Task: estimate the DFT-HSE06 result for a sheet of InSb3Se4Te2.
Answer: computed band gap 1.06 eV

Measurements on undoped GeP2Zn (I-42d) find a band gap of 2.2 eV.
Q: What does MS0 give for Zn-site Pb (PbZn) in chalcopyrite-type GeP2Zn (on 1 of 8 sublattice sites)?
A: The computed width of the largest electronic gap close to EF is 0.422 eV and the computed E_LUMO − E_HOMO is 0.000 eV.